Calculated properties

RPBE//r²SCAN+rVV10 predicts that the reaction Cd* + 2 F* + 2 SiI4(g) → Cd vacancy + CdI2(g) + 2 SiFI3(g) at a top Cd atom (originally bonded to 7 F) on (111)-oriented CdF2 surface (1.50 nm^2 surface supercell) (remark: r2SCAN+rVV10 missed its lab check on which materials etch) has an overall energy of reaction per atom etched of -0.87 eV.
RPBE//r²SCAN+rVV10 predicts that the reaction Co* + 2 HCl(g) + PMe3(g) → Co vacancy holding 2 H + CoCl2(PMe3)(g) at a top Co atom (originally bonded to 5 O) on bare CoO(100) surface (1.42 nm^2 surface supercell) (remark: not checked against measurements; a structure isn't fully relaxed; another spin state is close in energy) has an overall energy of reaction per atom etched of -1.82 eV.
r²SCAN+rVV10 gives the reaction Hf* + 4 F* + Zn(C2H5)2(g) → Hf vacancy + HfF3(C2H5)(g) + ZnF(C2H5)(g) at a top Hf atom (originally bonded to 6 F) on amorphous HfOF2 model (1.39 nm^2 surface supercell) (remark: this method missed its lab check on which materials etch; one site of one small amorphous model) an overall energy of reaction per atom etched of 3.98 eV.
HSE06-D3(BJ)//r²SCAN+rVV10 gives the reaction Ti* + 4 F* + 2 H2(g) → Ti vacancy + TiH2F2(g) + 2 HF(g) at a top Ti atom (originally bonded to 4 O and 2 F) on fluorinated anatase TiO2(101) with an F coverage of 10.3 nm⁻² (1.16 nm^2 surface supercell) (remark: r2SCAN+rVV10 missed its lab check on which materials etch) an overall energy of reaction per atom etched of 7.49 eV.
r²SCAN+rVV10 gives the etch reaction InF3(s) + Hdmae(g) → InF2(dmae)(g) + HF(g) (dmae = 2-dimethylaminoethoxide) of bulk InF3 (R-3c) an overall energy of reaction per atom etched of 2.76 eV.
ωB97M-V//r²SCAN+rVV10 predicts that the etch reaction AgCl(s) + H(Me2amd)(g) → Ag(Me2amd)(g) + HCl(g) (Me2amd = N,N'-dimethylacetamidinate) of AgCl in its bulk form (Fm-3m) (remark: only r2SCAN+rVV10 has a lab check's verdict) has an overall energy of reaction per atom etched of 3.50 eV.
RPBE//r²SCAN+rVV10 gives the reaction Y* + 3 F* + HBr(g) → Y vacancy + YF2Br(g) + HF(g) at a top Y atom (originally bonded to 8 F) on (010)-oriented YF3 surface (1.66 nm^2 surface supercell) (remark: r2SCAN+rVV10 missed its lab check on which materials etch) an overall energy of reaction per atom etched of 3.51 eV.
r²SCAN+rVV10 predicts that the reaction Sr* + 2 F* + 2 Ga(NMe2)3(g) → Sr vacancy + Sr(NMe2)2(g) + 2 GaF(NMe2)2(g) at a top Sr atom (originally bonded to 7 F) on SrF2(111) (1.29 nm² cell) (remark: this method missed its lab check on which materials etch) has an overall energy of reaction per atom etched of 8.71 eV.
HSE06-D3(BJ)//r²SCAN+rVV10 gives the etch reaction SnF4(s) + 2 CH3SH(g) → SnF2(SCH3)2(g) + 2 HF(g) of SnF4 in its bulk form (I4/mmm) (remark: only r2SCAN+rVV10 has a lab check's verdict) an overall energy of reaction per atom etched of 1.00 eV.
rev-vdW-DF2//r²SCAN+rVV10 predicts that the etch reaction ZnF2(s) + 2 PEt3(g) → ZnF2(PEt3)2(g) of ZnF2 in its bulk form (P42/mnm) (remark: only r2SCAN+rVV10 has a lab check's verdict) has an overall energy of reaction per atom etched of 0.15 eV.
HSE06-D3(BJ)//r²SCAN+rVV10 predicts that the reaction Hf* + 4 F* + 4 H2O(g) → Hf vacancy + Hf(OH)4(g) + 4 HF(g) at a top Hf atom (originally bonded to 6 F; already out on the surface, 6.3 Å from its lattice site) on fluorinated m-HfO2(-111) with 18.3 F/nm² (on a reconstructed surface, cell area 1.31 nm²) (remark: r2SCAN+rVV10 missed its lab check on which materials etch; the surface has many rebuilt forms, and lower ones may exist; the surface is metastable, as it has a lower form) has an overall energy of reaction per atom etched of 4.58 eV.
HSE06-D3(BJ)//r²SCAN+rVV10 predicts that the etch reaction NiO(s) + 2 HCl(g) + PMe3(g) → NiCl2(PMe3)(g) + H2O(g) of bulk NiO (Fm-3m) (remark: only r2SCAN+rVV10 has a lab check's verdict; a structure isn't fully relaxed; another spin state is close in energy) has an overall energy of reaction per atom etched of -0.48 eV.